First-principles data

crystal  system  functional  remark  result
Si(100)-2×1 saturated with one NH$_2$ and one H per dimer (NH$_2$ groups aligned on one side of the row)  band of the Si-N stretch of NH bonded to Mo and Si (mixed with the Mo-N stretch of NH bonded to Mo and Si; motion of the slab's own bonds; one mode per cell) at the reacting site after the step N-H* + MoO2Cl2 → N-MoO2Cl* + HCl, 1.2 nm² supercell  DFT-PBEsol  not checked against measurements; the product may have lower forms  absolute IR intensity A per cell (E-field perpendicular to the surface) 0.0 km/mol
α-cristobalite SiO$_2$(101) surface with 4.9 single silanol groups per nm²  band of the O-H stretch of hydrogen-bonded OH bonded to Si (one mode per cell) at the reacting site after the step O-H* + Hf(NEtMe)4 → O-Hf(NEtMe)3* + HNEtMe, 1.6 nm² supercell  r²SCAN+rVV10  not checked against measurements; the product may have lower forms  absolute IR intensity A per cell (E-field perpendicular to the surface) 590 km/mol
β-Si$_3$N$_4$(0001) with NH$_2$ and NH coverages of 6.0 and 6.0 nm⁻²  band of the bend of NH bonded to two Si (one mode per cell) at the reacting site after the step N-MoF5* + NH3 → N-MoF4(NH2)* + HF (earlier: MoF6 binds at N-H and loses F as HF; one surface proton had also moved), 1.5 nm² supercell  DFT-PBEsol  not checked against measurements; the product may have lower forms; rough, from few k-points  in-plane IR intensity per cell (x + y) 250 km/mol